formula & case & theory & V–H distance (center to ligand) [Å] & shortest center-to-ligand V-C distance [Å] & max. central atom-ligand distance d(V-C) [Å] & smallest C–V–C bond angle [°] & largest ∠C–V–C [°] & minimum C-V-H angle [°] \\
\hline
gaseous VH(vinyl)3 & name: hydridotrivinylvanadium & ωB97X-D3(BJ) & 1.624 & 1.972 & 2.005 & 110 & 127 & 83 \\